First-principles data

| Compound | Case | Functional | Remark | Result |
|---|---|---|---|---|
| otherwise H-terminated Si(001)-2×1 | band of the rock of SiH2 bonded to two Si (one mode per cell) at the reacting site before the step Cl* + H* → HCl(g) (with both atoms from the first of two neighbouring top atoms that aren't dimerised (SiH-Cl and SiH-H); each site atom also has an outer H), cell covering 2.4 square nanometres | PBEsol | less sure, as it couples to atoms that were held | vibrational frequency in the harmonic approximation 364 1/cm |
| amorphous SiO2 with a surface OH density of 4.1 nm⁻² | band of the O-H stretch of hydrogen-bonded OH bonded to Si (the 3rd highest in wavenumber of 3 such; one mode per cell) at the reacting site after the step O-H* + Hf(NEtMe)4 → O-Hf(NEtMe)3* + HNEtMe, cell covering 1.5 square nanometres | r2SCAN+rVV10 | such values missed their lab check in r2SCAN+rVV10; one small patch, and a learned potential made the glass; the product may have lower forms | vibrational frequency in the harmonic approximation 2432 1/cm; harmonic wavenumber after deuteration (H → D) 1802 1/cm |